1. Mn4Fe2PtNi3 (P4mm), (110) surface, 4.0 Å film: PBEsol surface energy γ 2.34 J m-2
2. cubic VMnFeGa intermetallic (F-43m), (1 1 0) surface, film thickness 6.0 Å: PBEsol (remark: doubtful) work function φ 4.87 eV
3. bismuth telluride Bi3Te4, substitutional I impurity at the Te site (6-fold site) in a sheet, I doping level: 25%: vdW-DF-C09 (remark: doubtful) work function φ 4.53 eV
4. tetragonal Ru2Al3 intermetallic (I4/mmm), substitutional Ge impurity at the Ru site, 1 out of 10: r2SCAN a-axis lattice constant 3.102 Å, c 14.27 Å, mean distance between the dopant and its 14 nearest neighbours 2.843 Å, ΔV_atom/V_atom 1.552 %
5. Ni3In2Se2 (R-3m), S substituting for Se, 1 in 8: r²SCAN+SOC D(E) averaged from about 0.4 eV below to about 0.4 eV above EF 0.467 states/eV per atom
6. rhombohedral Co4ZnGa3 intermetallic (R-3m), (11-20) surface, film thickness 6.0 Å: HSE06 computed energy band gap 0.00 eV
7. rhombohedral ZrTe2 (zirconium ditelluride) (R-3m), sheet, 2-layer-thick film: r²SCAN+D3(BJ) work function φ 4.97 eV
8. monoclinic Sr4AsP3F4 (Cm): r2SCAN mean atomic volume 19.6 Å3/atom
9. hexagonal Cu3Sn intermetallic (P63/mmc), substitutional Re impurity at the Cu site, 1 out of 18: r2SCAN substitution energy 1.77 eV
10. MgSc2Co (P4/mmm), (110) surface, 4.4 Å film: HISS (remark: doubtful: it includes the strain energy of another functional's geometry) surface energy γ 1.39 J m-2
11. MgHf2Ir3 (P4/mmm), (101) surface, 9.0 Å film: r²SCAN+SOC work function φ 3.70 eV
12. tetragonal CsHBr2 (I4/mcm): HSE06 computed energy band gap 5.66 eV
13. SrZn2AlSi (I4mm), (100) surface, 4.2 Å film: r²SCAN+D3(BJ) work function φ 3.45 eV
14. PtB (platinum monoboride), (100) film, ≈8-Å-thick layer: HSE12 work function φ 5.06 eV
15. Y5Co2Si (Fmmm): HSE06 D(E) averaged from about 0.4 eV below to about 0.4 eV above EF 0.674 states/eV per atom
16. orthorhombic V6Cu3Ag intermetallic (Amm2): r2SCAN formation enthalpy 0.08 eV per atom
17. Ti4Cu2O (Fd-3m), P substituting for O, 1 in 4: PBEsol D(E) averaged from about 0.4 eV below to about 0.4 eV above EF 0.959 states/eV per atom, electron spin polarization in an energy window around EF -2.24 %, net μ_spin per cell 2.815 μB, largest local spin magnetic moment μ_spin 0.160 μB
18. tetragonal Mg3IrAu2 intermetallic (P4/mmm), (1 0 1) surface, film thickness 15.0 Å: r²SCAN+SOC (remark: doubtful: it includes the strain energy of another functional's geometry) surface energy γ 1.50 J m-2
19. InMnF3 (Ama2): HSE06 (remark: not the ground state) largest local spin magnetic moment μ_spin 4.284 μB
20. triclinic SrBi2HfS5O (P1): PBEsol computed energy band gap 1.63 eV
21. Nb2W2CN3 (P3m1): r²SCAN+SOC D(E) averaged from about 0.4 eV below to about 0.4 eV above EF 0.254 states/eV per atom
22. Ba2GeBi2 (C2/m): GAM formation enthalpy -0.39 eV per atom
23. cubic Ti2MnFe intermetallic (Fm-3m), (1 1 0) surface, film thickness 4.1 Å: r2SCAN (remark: doubtful) work function φ 4.20 eV
24. orthorhombic Sc2S3 (scandium sesquisulfide) (Fddd), substitutional Na impurity at the Sc site (site 1 of 2), 1 out of 16: r2SCAN a-axis lattice constant 7.399 Å, lattice parameter b 10.42 Å, c 22.27 Å, mean distance between the dopant and its 6 nearest neighbours 2.726 Å, ΔV_atom/V_atom 0.500 %